Computed values

| crystal | case | functional | result |
|---|---|---|---|
| HfTaS₂Se₂ | free-standing 2D crystal | DFT-r2SCAN | lattice parameter a 3.557 Å; lattice parameter b 6.193 Å; mean NN distance 2.529 Å; vertical distance between the top and bottom atoms 3.272 Å; avg. distance from Se to its 3 NNs 2.630 Å |
| 2H delafossite CuAlO$_2$ | - | PBEsol+DMFT | maximum dynamically screened moment of a d shell in the paramagnetic state 0.004 μ_B; max. d-shell μ$_{inst}$ 0.365 μ_B |